Measurements on CaMg2 (P63/mmc) find a formation enthalpy of -38.911 kJ/mol (298 K). When CaMg2 (I4/mmm) is calculated with LDA, the ΔE_f is -0.07 eV per atom.
When IrAg2CuAl2 (P-4m2) is calculated with PBE (remark: doubtful: it includes the strain energy of another functional's geometry), the ΔE_f is -0.07 eV per atom.
We ran MACE-MPA-0 (machine-learned potential) on TaNb3CB3 (R3m) and found that its ΔE_f is -0.59 eV per atom.
We ran r²SCAN on SnSi3O8 (C2/m) (C2/m order) and found that its ΔE_f is -2.55 eV per atom.
When Zr3Se5Te (P3m1) is calculated with LDA (remark: doubtful: it includes the strain energy of another functional's geometry), the ΔE_f is -1.25 eV per atom.
When ordered Ga0.25Al0.75N (Cc) is calculated with SevenNet-0 (machine-learned potential), the ΔE_f is -1.22 eV per atom.
When B2NP (P-4m2) is calculated with RPBE, the ΔE_f is -0.32 eV per atom.
We ran MACE-MPA-0+D3(BJ) (machine-learned potential) on YLuO3 (P21/m) and found that its ΔE_f is -3.81 eV per atom.